Calculations on Ta interstitial in a-Si<sub>3</sub>N<sub>4</sub> (charge 0, mean over cells' lowest sites) with DFT (r2SCAN) (remark: not checked against measurements; a learned potential made the glass; the guest binds to a flaw of the glass in some cells; charge or spin leaves the guest in some cells) yield an E<sub>sol</sub> (ref. bulk Ta) of 1.53 eV and a solution energy with a gas-phase Ta atom as reference of -6.39 eV.
Calculations on Zr at the coincidence boundary between Mo (110) and 3C-SiC (111) terminated by Si (one solute atom per 0.84 nm², matched at 6:5 surface cells, rotated by 19.5°, SiC strained by 2.3% and 0.2%) with RPBE (remark: not checked against measurements; an idealized interface, with no sites tried inside the SiC) yield a ΔE<sub>seg</sub> for the most stable segregation site, bulk Mo substitutional reference (negative = attractive) of -0.84 eV.
Calculations on the reaction Ni(tmeda)Cl<sub>2</sub>* + B* → Ni(tmeda)Cl* + BCl* on Ni(111) (tmeda: tetramethylethylenediamine) with r²SCAN+rVV10//rev-vdW-DF2 (remark: this method puts whole depositions too far uphill) yield a reaction energy with each species adsorbed separately of -1.27 eV.
With DFT (PBEsol), we obtain for the band of the Si-O stretch of OH bonded to Si (mixed with the motion of the slab's own bonds; bend of OH bonded to Si; 5 modes per cell) at the reacting site before the step Ta-O-H* + HfCl4 → Ta-O-HfCl3* + HCl (earlier: TaCl5 binds at O-H and loses Cl as HCl, then H2O replaces the grafted group's Cl with OH, releasing HCl (four times)) on α-cristobalite SiO<sub>2</sub>(101) slab bearing 4.9 single silanols (≡Si-OH) per square nanometer of surface (1.6 nm² cell) (remark: such values missed their lab check in r2SCAN+rVV10) an intensity-weighted average harmonic wavenumber of 930 cm⁻¹.
Calculations on the aqueous conversion of [Ba(C2HO4)(H2O)7]⁺ (tricapped trigonal prismatic, singlet, ligand bound by 2 carboxyl O, protonated at carboxyl O) to [Ba(C2HO4)(H2O)8]⁺ (tricapped trigonal prismatic, singlet, ligand bound by 1 carboxyl O, protonated at carboxyl O) (balanced by liquid water; ligand, in any protonation state: oxalate) with PBE0-D3(BJ)/SMD//B3LYP-D4 with no outer waters (remark: not checked against measurements) yield a ΔG°(25 °C) of 19.6 kJ/mol.
Calculations on an O atom (bonded to 3 In and 1 Ga at 1.94 to 2.32 Å) in non-crystalline In-Ga oxide of metal composition In:Ga = 2:1 (defect-free, quenched sample 6) with r²SCAN with semicore states (remark: such values missed their lab check; a learned potential made the glass) yield a ¹⁷O C_Q of -2.67 MHz.
With ωB97M-V/C-PCM//B3LYP-D4, we obtain for Y–O bond cleavage in YF<sub>2</sub>(H<sub>2</sub>O)-OY(OH)<sub>2</sub>(H<sub>2</sub>O) (a cluster model of Y<sub>2</sub>O<sub>3</sub>) by HF<sub>2</sub>⁻ in aqueous solution (3 further explicit waters, etchant at 1 mol/L, a path on which the metal first binds the new group) (remark: this method missed its lab check; includes the metal's uptake of water; the metal may hold too few waters; forms with a further bridge, which can be much lower, were left out) a relative free energy of TS2 at 25 °C (Y-F bond formation, separated reactants taken as zero) of -178.0 kJ/mol and a Gibbs free energy change from the isolated reactants to transition state 3 (yttrium–oxygen bond scission) at 25 °C of -189.0 kJ/mol.
Calculations on MgZnO<sub>2</sub> (Pmc21) with Cl replacing 6.25% of the O atoms, i.e. 2.6×10²¹ Cl atoms per cm³ (ordered alloy, periodic array of neutral dopants, site beside 2 Mg and 2 Zn, at the undoped r2SCAN lattice, site symmetry m, no spin-orbit coupling) with HSE06 on r²SCAN geometries (remark: this method missed its lab check; another form is close in energy, and other methods may prefer it) yield a Fermi level with the valence band maximum set to zero of 5.416 eV, an upward shift of the absorption onset energy of 1.600 eV, an optical (conductivity) effective mass of electrons of 0.550 m_e and a Drude plasma frequency of 2.58 eV.
Calculations on an ordered monolayer of the thiol C18H38S (R-SH → RS* + H*, R = octadecyl, H* on a surface anion) on bare α-Al<sub>2</sub>O<sub>3</sub>(1-102) slab (4.11 molecules per nm², 1 per cell) with optB88-vdW on rev-vdW-DF2 geometries (remark: not checked against measurements) yield a per-molecule reaction energy ΔE<sub>r</sub> (from the uncoated surface and gaseous reactant, ΔE<sub>r</sub> < 0 favorable) of -3.63 eV.
Calculations on Ag migration by the interstitial mechanism in rutile SnO2 (P42/mnm) (path: the lowest for long-range travel along one line, charge +2) with DFT (r2SCAN) (remark: not checked against measurements) yield a diffusion barrier of 0.38 eV and an activation volume for migration (positive when the barrier increases with pressure) of -0.5 Å³.
With r²SCAN on r²SCAN+rVV10 geometries, we obtain for a Cl atom (in Cl5W; bonded to W; Cl-W 2.34 Å) of reacted WCl6 (split into Cl5W (on Hf and O) and Cl (on Hf)) on bare monoclinic HfO2(-111) (coverage 0.76 per nm²) (remark: other products may be lower; less sure, as electrons probably drifted into a level that the hole pulls down) a Bader charge on core-ionised Cl, counting the hole's positive charge of 0.09 e and an adsorbate's uptake of Bader electrons in response to core ionisation (overstates the charge transfer) of 0.28.
With HSE06 ΔSCF on r²SCAN geometries, we obtain for an O atom (neighbours Ga at 1.82 Å (which has 3 O), Ga at 1.87 Å (4 O), In at 2.38 Å (5 O); 2.36 Å from the defect) at an O vacancy holding one H (charge +1; as H on metal; the missing O was bonded to 1 In and 2 Ga; nearest metals Ga at 1.9 Å, In at 2.1 Å, Ga at 2.4 Å, Zn at 2.8 Å and In at 3.6 Å) in a-In–Ga–Zn–O with cation ratio In:Ga:Zn = 1:2:1 (remark: not checked against measurements; a learned potential made the glass; without the cell's charged background, about 0.2 eV higher per unit of positive charge) an O 1s core-level binding energy shift relative to the O average in the defect-free film of 0.80 eV.